When p-type transport in Sr$_4$Sn$_4$O$_{11}$ in Pm is calculated with r2SCAN + SOC (remark: The undoped crystal's own electrons and holes change the coefficient by 10 μV/K or more up to 10¹⁹ per cm³ at 600 K and up to 10²⁰ at 900 K, and the second set's often at heavier doping and lower temperature too. Those values, of which some even have their sign reversed, hang on the gap, and on giving electrons and holes the same relaxation time. r2SCAN usually makes a gap too narrow. HSE06 gives these bands a gap of 0.64 eV), the Seebeck coefficient at room temperature and a carrier concentration of 1e+18 cm⁻³ is 526 uV/K, the Seebeck coefficient at room temperature and a carrier concentration of 1e+19 cm⁻³ is 339 uV/K, the Seebeck coefficient at room temperature and a carrier concentration of 1e+20 cm⁻³ is 160 uV/K and the Seebeck coefficient at room temperature and a carrier concentration of 1e+21 cm⁻³ is 34 uV/K.